First-principles data

At the PBEsol level, Ca2AuO2Br in R-3m shows a calculated smallest direct gap of 2.788 eV.